DFT results

1. CrRh [Pmma]: DFT-r2SCAN atomic volume 13.5 Å³ per atom
2. orthorhombic Rb₃CuCl₄ [Pmn2₁]: r2SCAN+rVV10 mean Bader atomic volume of rubidium 28.3 Å^3, mean Bader atomic volume of copper 15.3 Å^3, mean Bader atomic volume of chlorine 36.2 Å^3